First-principles data

| crystal | symmetry | system | method | remark | result |
|---|---|---|---|---|---|
| Heusler DyAg2In | - | - | HSE06 | - | calculated bandgap 0.00 eV |
| rhombohedral Ni3Sn2 | R-3m, #166 | (10-11) surface plane, 4.4 Å film | SevenNet-l3i5 (machine-learned potential) | - | γ_surf 0.96 J/m² |
| rhombohedral CaLaAsSe | R3m, #160 | (11-20) surface plane, 8.6 Å film | HSE06 | - | calculated bandgap 1.49 eV |
| Mg2TiRh4In | P4/mmm | neutral Rh vacancy, 32-atom cell, from the pure elements | r2SCAN | - | E_form 1.93 eV |
| Ni2Sn3 | - | slab model of the (0001) surface, about 12 Å thick, with In for the outermost Sn | r2SCAN | - | electron work function 3.95 eV |
| monoclinic Na3LiH4Se4 | P2, #3 | - | PET-OMAD-S (machine-learned potential) | doubtful: the cell and its end members may not have kept one structure | ΔH_mix relative to LiHSe (Ama2) and NaHSe (Ama2) 11.21 meV/atom |
| orthorhombic K2TaNbO6 | Imm2, #44 | neutral O vacancy defect (Vac(O)) (site 2 of 3), 30-atom cell, from the pure elements | PBEsol | - | E_form 5.71 eV |
| orthorhombic SrCu | Pnma, #62 | neutral Sr self-interstitial (Sr(i)), 32-atom cell | LDA | - | density of states within about 0.4 eV of the Fermi energy 0.579 states/eV per atom |
| orthorhombic Rb2KOCl | Cmcm, #63 | (110) surface plane, 15.8 Å film | HSE12s | - | calculated minimum direct band gap 1.805 eV |
| orthorhombic PuCo2Si2 | Fmmm, #69 | Ni-for-Co substitution (Ni(Co)), 1 in 12 | MACE-MPA-0 (machine-learned potential) | - | substitution energy -0.13 eV |
| orthorhombic ZrSnSe4 | Pmn2_1, #31 | two-dimensional (2D) nanosheet, 1 layer | TM | - | electron work function 5.96 eV |
| trigonal CsHgBiF6 | P312, #149 | - | LDA | doubtful | electron effective mass m* 4.84 m_0 |
| monoclinic Ca2MoO5 | C2, #5 | (100) surface plane, 12.9 Å film | HSE06 | - | ⟨d_NN⟩ 1.935 Å; separation of the film's two opposite outermost atomic planes 11.83 Å; smallest interatomic separation 1.757 Å |
| monoclinic Ti2Sn3Se10 | C2/m, #12 | - | HSE06+D3(BJ) | - | density of states within about 0.4 eV of the Fermi energy 0.208 states/eV per atom |
| tetragonal Sr2OPo | P4/nmm, #129 | (001) surface plane, 9.5 Å film | r2SCAN | - | calculated bandgap 2.60 eV |
| rhombohedral SrNiCu2Ga4 | R-3m, #166 | - | PBEsol | - | volume 16.8 Å3/atom |